(ethylcyclopentadienyl)(pyrrolyl)ruthenium adsorbed on a full inhibitor layer of bis(dimethylamino)dimethylsilane (bound by SiMe2(NMe2)2 + H* → SiC4H12N* + C2H7N; 2.1 per nm²) on a-SiO₂ with a surface OH coverage of 4.1 per nm² (1.45 nm² surface unit cell) was studied in ωB97M-V//r2SCAN+rVV10 (remark: not checked against measurements; one patch of a glass that a learned potential made; the slab has a lower form), where its molecular adsorption energy (negative if bound) equals -0.82 eV. Within LDA, 5L-WS₂ in the AbA BcB AbA CaC AcA configuration (stacking order: bottom → top, anions: uppercase) (remark: not checked against measurements) is found to have a VB edge position relative to E_vac on the upper side of -5.181 eV and a CB edge position vs. top vacuum level of -4.277 eV.